Simulation summary

orthorhombic ZnBeS₂ [Pmn2₁, orthorhombic], (010) facet, d_slab = 7.2 Å | HSE | γ_surf 0.52 J/m2
FeCo3B4 [Pm], neutral Co vacancy (site 2 of 3), 32-atom cell, from the pure elements | PET-OMat-S (machine-learned potential) | formation enthalpy 1.63 eV
tetragonal Cu₆LaSi₂ [P4/mmm, tetragonal], neutral vacancy on the Cu sublattice (8-fold site), 36-site supercell, all Δμ = 0 relative to the elemental phases | r2SCAN+SOC (remark: doubtful: it includes the strain energy of another functional's geometry) | formation enthalpy 0.76 eV
chalcopyrite SnCdAs₂, substitutional Te on the Sn site, 1/8 substitution | MACE-MPA-0 (machine-learned potential) | substitution energy 1.36 eV
tetragonal Au₂CaGe₂ [I4/mmm, tetragonal], substitutional Al on the Ge site, 1/10 substitution | r²SCAN | mean density of states in a window of roughly ±0.4 eV centred on E_F 0.322 states/eV per atom
tetragonal Zn₃Rh₄Sb [I4/mmm, tetragonal], substitutional Cd on the Sb site, 1/4 substitution | r2SCAN+rVV10 | substitution energy 0.94 eV
cubic Fr₂Se [Fm3̄m, cubic], (110) facet, d_slab = 8.9 Å | GGA-PBEsol | electron affinity (EA) 2.01 eV
HfTi3VN5 [Cm], neutral H interstitial, 30-atom cell | r²SCAN | greatest distance moved by any host atom 0.158 Å